Computed values

Task: estimate the r2SCAN meta-GGA result for an In atom (neighbours O at 2.08, 2.12, 2.16, 2.16 and 2.22 Å; nearest metal Ga at 2.89 Å; 4.59 Å from the defect) at an O vacancy (charge +1; the missing O was bonded to 1 In and 2 Zn; nearest metals Zn at 2.0 Å, In at 2.2 Å, Zn at 2.9 Å, Ga at 3.1 Å and Ga at 3.3 Å) in amorphous InGaZnO4 with a low mass density of 5.24 g cm⁻³ (remark: not checked against measurements; a learned potential made the glass; it may ionize in a larger cell; this method's Ga and In couplings were 30 to 70% too small in two measured radicals; the isotropic part lacks core polarization; this form is never the stable one in HSE06).
Answer: ¹¹⁵In hyperfine tensor average (Axx + Ayy + Azz)/3 550 MHz, principal value of A(¹¹⁵In) with the smallest magnitude 547 MHz, middle eigenvalue of the In-115 hyperfine matrix (ordered by magnitude) 547 MHz and principal hyperfine parameter Aii of ¹¹⁵In (largest in magnitude) 558 MHz